DFT results

Crystal	Space group	System	Theory	Remark	Result
ZrGeO4	C2/m, monoclinic	(100) slab, 11.2 Å thick film	PBEsol	-	specific surface energy 0.60 J/m^2
Sc2In	P63/mmc	-	LDA	doubtful	density of states within about 0.4 eV of the Fermi energy 1.156 states/eV per atom
CoPtNi	I4mm	(110) surface, 9.3 Å film	r²SCAN	-	density of states within about 0.2 eV of the Fermi energy 0.924 states/eV per atom; DOS spin polarization near EF -67.57 %; largest atomic spin magnetic moment 2.182 μB
ZrWC	P3m1, trigonal	Zr-site Y, 1/9 substitution	PET-OMat-S (machine-learned potential)	-	ΔE_sub 1.37 eV